[SevenNet-0 (machine-learned potential)] SrSO2 [Aea2]: volume = 16.8 Å³/atom
[DFT-PBEsol] Ba4Ca8AlPb3 [Cm, #8]: volume = 38.7 Å³/atom
[SevenNet-l3i5 (machine-learned potential)] Zr5TaGe4 [P4/m, #83]: volume = 19.3 Å³/atom
[PET-OMAD-S (machine-learned potential)] Sn6Se4S [C2, #5]: volume = 25.6 Å³/atom
[DFT-r2SCAN] MgHgZn2Te3Se [Cm]: volume = 29.8 Å³/atom
[DFT-PBEsol] Co2IrCu2Al3 [Pmm2, #25]: volume = 12.1 Å³/atom
[DFT-PBEsol] Li2BaCaP2 [P-3m1, #164]: volume = 21.3 Å³/atom
[DFT-r2SCAN] MgScPd6 [P4/mmm, #123]: volume = 15.5 Å³/atom